DFT results

Q: What does GLLB-SC give for Mg₂Si₂AsP₃ [No. 5]?
A: The calculated minimum direct gap minus fundamental gap from GLLB-SC is 0.00 eV.

Q: What does GLLB-SC give for NaNbS₆ [No. 9]?
A: The calculated minimum direct gap minus fundamental gap from GLLB-SC is 0.09 eV.

Q: What does GLLB-SC give for Sb₂Te₂S [No. 166]?
A: The calculated minimum direct gap minus fundamental gap from GLLB-SC is 0.00 eV.

Q: What does GLLB-SC give for Ag₂I₃Cl [No. 2]?
A: The calculated minimum direct gap minus fundamental gap from GLLB-SC is 0.17 eV.

Q: What does GLLB-SC give for CaZnSi₂O₆ clinopyroxene?
A: The calculated minimum direct gap minus fundamental gap from GLLB-SC is 0.07 eV.